| Compound | System | Theory | Remark | Result |
|---|---|---|---|---|
| low-density a-InGaZnO4 (ρ = 5.53 g/cm³) | In atom (neighbours O at 2.06, 2.13, 2.14, 2.19 and 2.22 Å; nearest metal Ga at 3.00 Å; 3.96 Å from the defect) at an O vacancy (charge +2; the missing O was bonded to 3 In and 1 Ga; nearest metals In at 1.7 Å, Ga at 2.5 Å, In at 2.5 Å, In at 2.6 Å and Zn at 3.0 Å) | HSE06 on r2SCAN geometries | such values missed their lab check, which had only other elements; a learned potential made the glass; includes a lasting rearrangement of the glass | C_Q (e²qQ/h) of ¹¹⁵In -245 MHz; asymmetry parameter η of the electric field gradient tensor 0.48 |
| bare Ru(0001) surface | surface Ru atom (bonded to 9 Ru, and to O of the adsorbate; level with the adsorbate-free surface's top heavy atom) beside intact adsorbed BuOH, areal coverage of 0.99 per square nanometer | r2SCAN+rVV10 | - | length of the shortest ruthenium–ruthenium bond 2.60 Å; length of the longest ruthenium–ruthenium bond 2.73 Å; interatomic distance of the Ru-O bond (substrate to adsorbate) 2.24 Å |